[r²SCAN+rVV10] (2×1)-reconstructed Si(100) surface with one Si–NH2 and one Si–H per dimer, all Si–NH2 on the same side of the row, surface Si atom (bonded to H and 3 Si; 1.7 Å below the surface's top heavy atom; one of 4 alike): d_Si-H = 1.50 Å, shortest Si–Si bond length = 2.35 Å, maximum Si–Si bond length = 2.42 Å
[r²SCAN+rVV10] (2×2)-O/Ru(0001) (0.25 ML, hcp hollow), Si atom (bonded to 2 H and 2 Cl) of intact adsorbed SiH2Cl2, 0.99 nm⁻² coverage (remark: at best metastable, as a reacted form is lower): d_Si-H = 1.47 Å, shortest Si–Cl bond = 2.04 Å, max. Si-Cl bond distance = 2.10 Å, vertical offset Δz from the highest non-H atom of the pre-adsorption surface = 2.3 Å
[r²SCAN+rVV10] Mo(110)-(2×1) with 0.5 ML of O in threefold hollow sites, Si atom (bonded to H and 3 C) of intact adsorbed SiHMe3, 0.89 nm⁻² coverage (remark: at best metastable, as a reacted form is lower): d_Si-H = 1.59 Å, shortest Si–C bond = 1.85 Å, max. Si-C bond distance = 1.86 Å, vertical offset Δz from the highest non-H atom of the pre-adsorption surface = 2.2 Å
[r²SCAN+rVV10] bare (111)-oriented iridium surface, Si atom (in H3NSi3; bonded to H and N, and to 2 Ir of the surface; one of 2 alike) of reacted trisilylamine (split into H3NSi3 (on Ir) and 6 × H (on Ir)), 0.98 nm⁻² coverage (remark: other products may be lower): d_Si-H = 1.48 Å, d_Si-N = 1.81 Å, shortest Si–Ir bond length to the surface = 2.31 Å, longest Si–Ir bond length to the surface = 2.35 Å, vertical offset Δz from the highest non-H atom of the pre-adsorption surface = 1.9 Å
[r²SCAN+rVV10] pristine RuAl (110) facet, Si atom (in SiH; bonded to H, and to 2 Ru of the surface) of reacted SiH3Cl (split into SiH (on Ru), 2 × H (on Ru) and Cl (on Al and Ru)), 1.00 nm⁻² coverage (remark: other products may be lower): d_Si-H = 1.49 Å, d(Si–Ru_surf) = 2.27 Å, vertical offset Δz from the highest non-H atom of the pre-adsorption surface = 1.8 Å
[r²SCAN+rVV10] bare NiSi(010), in the setting Pnma, whose b is the shortest axis, Si atom (in Cl2HSi; bonded to H and 2 Cl, and to Si of the surface) of reacted SiHCl3 (split into Cl2HSi (on Ni and Si) and Cl (on Si)), coverage 0.89 per nm² (remark: the thin slab distorts; the surface is metastable, as it has a lower form; other products may be lower): d_Si-H = 1.48 Å, shortest Si–Cl bond = 2.06 Å, max. Si-Cl bond distance = 2.14 Å, d(Si_ads–Si_surf) = 2.31 Å, vertical offset Δz from the highest non-H atom of the pre-adsorption surface = 2.3 Å
[r²SCAN+rVV10] α-cristobalite SiO2(101) with 4.9 single silanols per nm², Si atom (in C4H11NSi; bonded to H and N, and to O of the surface) of the adsorbed product of the step O-SiH2(NEt2)* + H → O-SiH(NEt2)* + H2 (earlier: SiH2(NEt2)2 binds at O-H and loses NEt2 as HNEt2), coverage 0.61 per nm² (remark: the product may have lower forms): d_Si-H = 1.50 Å, d_Si-N = 1.75 Å, d(Si–O_surf) = 1.64 Å, vertical offset Δz from the highest non-H atom of the pre-adsorption surface = 1.5 Å
[r²SCAN+rVV10] bare NiAl(110), Si atom (in Cl2HSi; bonded to H and 2 Cl, and to Ni of the surface) of reacted SiHCl3 (split into Cl2HSi (on Ni) and Cl (on Al and Ni)), coverage 1.08 per nm² (remark: other products may be lower): d_Si-H = 1.48 Å, shortest Si–Cl bond = 2.13 Å, max. Si-Cl bond distance = 2.17 Å, d(Si–Ni_surf) = 2.18 Å, vertical offset Δz from the highest non-H atom of the pre-adsorption surface = 2.1 Å